r2SCAN + one-dimensional multiphonon theory with HSE06 coupling predicts that the (Hf<sub>Al</sub> + H<sub>i</sub>) complex in sapphire (aluminum(III) oxide) (spin-polarized, total moment 0 μB at charge state +2 and 1 μB at charge state +1, not the lowest-energy structure but a metastable one at charge state +1) (remark: one charge is never the lowest (negative U); the pair isn't bound at some charges; from an extrapolated curve; such values missed their lab check badly, and real capture can be far faster) has an electron capture cross-section σ<sub>n</sub> at room temperature via direct multiphonon emission, defect charge q = +2 before capture of 7e-14 cm².